compound	symmetry	system	theory	remark	result
monoclinic Sr-Cu-Ag-Zn compound Sr4CuAg3Zn2	Cm	(001) plane strained biaxially by +1%	DFT-PBEsol	-	density of states within about 0.2 eV of the Fermi energy 0.513 states/eV per atom; elastic strain energy 1.149 meV/atom; mean biaxial stress (tension positive) 0.693 GPa
trigonal Ge3S2Se2Te2	P3m1	-	vdW-DF	-	density of states within about 0.2 eV of the Fermi energy 0.520 states/eV per atom
CoNi5Al	I4mm	-	DFT-PBEsol	-	density of states within about 0.2 eV of the Fermi energy 1.247 states/eV per atom; degree of spin polarisation around E_F -66.27 %; highest spin moment of any atom 1.682 μ_B
CsReCl6	R-3m	at 3 GPa	TPSS	-	density of states within about 0.2 eV of the Fermi energy 0.523 states/eV per atom; degree of spin polarisation around E_F 99.73 %; highest spin moment of any atom 1.530 μ_B
monoclinic Ba2Pt2Au2BiAsSn2	Pm	-	DFT-PBEsol	doubtful	density of states within about 0.2 eV of the Fermi energy 0.325 states/eV per atom
tetragonal Ca-In-Al compound Ca5In4Al	P4/mmm	-	DFT (LDA)	-	density of states within about 0.2 eV of the Fermi energy 0.468 states/eV per atom
hexagonal V-Sn compound VSn	P6/mmm	(10-10) plane strained biaxially by -2%	DFT-PBEsol	-	density of states within about 0.2 eV of the Fermi energy 0.792 states/eV per atom; elastic strain energy 12.29 meV/atom; mean biaxial stress (tension positive) -5.193 GPa
cubic Nb-Ru-Zn compound NbRu2Zn	Fm-3m	same cell size and shape as WRu2Zn	DFT-r2SCAN	-	density of states within about 0.2 eV of the Fermi energy 0.789 states/eV per atom; average v_F 3.857 10⁵ m/s; Hill shear modulus 101.0 GPa; Young's modulus E in the Hill approximation 269.8 GPa; elastic constant C11 369.0 GPa; elastic constant C12 225.2 GPa
tetragonal Fe-Ru-In compound FeRu4In5	P4/mmm	at 5 gigapascals	AM05	-	density of states within about 0.2 eV of the Fermi energy 1.096 states/eV per atom; degree of spin polarisation around E_F -27.09 %; highest spin moment of any atom 2.019 μ_B
tetragonal Y-Zn-Sn compound YZn2Sn2	P4/nmm	-	DFT-r2SCAN	-	density of states within about 0.2 eV of the Fermi energy 0.416 states/eV per atom
ZnPd2Ag	Fm-3m	-	DFT-HSE06	-	density of states within about 0.2 eV of the Fermi energy 0.129 states/eV per atom
trigonal vanadium chromium ruthenium nitride (V2CrRuN4)	P3m1	-	DFT-r2SCAN	-	density of states within about 0.2 eV of the Fermi energy 0.596 states/eV per atom
hexagonal Co-Ni compound Co3Ni	P-6m2	at 16 gigapascals	TPSS	-	density of states within about 0.2 eV of the Fermi energy 0.855 states/eV per atom; average v_F 3.290 10⁵ m/s; degree of spin polarisation around E_F -67.85 %; highest spin moment of any atom 1.687 μ_B
Ag4SO5	I4/m	-	DFT-r2SCAN	-	density of states within about 0.2 eV of the Fermi energy 0.527 states/eV per atom
rhombohedral Hf-Nb-Mo compound Hf2NbMo3	R-3m	(0001) plane strained biaxially by +1%	MVS	-	density of states within about 0.2 eV of the Fermi energy 0.526 states/eV per atom
rhombohedral niobium chromium carbide (Nb3CrC3)	R3m	(0001) plane strained biaxially by +1.5%	SCAN	-	density of states within about 0.2 eV of the Fermi energy 0.339 states/eV per atom
rhombohedral hafnium vanadium sulfide (Hf2VS6)	R-3	at 3 gigapascals	rMGGAC	doubtful: the run may have ended in a false, metastable or unconverged electronic or spin state	density of states within about 0.2 eV of the Fermi energy 0.439 states/eV per atom; degree of spin polarisation around E_F 92.38 %; highest spin moment of any atom 1.295 μ_B
monoclinic nickel tantalum selenide (NiTa2Se6)	C2/m	at 1 gigapascals	rVV10	-	density of states within about 0.2 eV of the Fermi energy 0.201 states/eV per atom
orthorhombic Pd-Ni-Au-In compound PdNiAuIn	Pmmm	-	DFT-r2SCAN	-	density of states within about 0.2 eV of the Fermi energy 0.256 states/eV per atom
tetragonal Ti-W-Mn compound TiW2Mn	P4/nmm	(001) plane strained biaxially by -1.2%	vdW-DF	-	density of states within about 0.2 eV of the Fermi energy 0.607 states/eV per atom
trigonal Mn-Fe-Pt compound Mn3Fe2Pt	P3m1	-	DFT-HSE06	not the ground state	density of states within about 0.2 eV of the Fermi energy 0.385 states/eV per atom; degree of spin polarisation around E_F -33.67 %; highest spin moment of any atom 4.249 μ_B
monoclinic Ti-Mn compound Ti7Mn2	C2/m	-	vdW-DF-C09	-	density of states within about 0.2 eV of the Fermi energy 1.046 states/eV per atom
TaW3Cu2	Cmmm	+1.5% uniaxial strain along [010]	r2SCAN+SOC	-	density of states within about 0.2 eV of the Fermi energy 0.674 states/eV per atom
rhombohedral cobalt nickel germanide (CoNi2Ge4)	R-3m	same cell size and shape as PdNi2Ge4	GAM	-	density of states within about 0.2 eV of the Fermi energy 0.491 states/eV per atom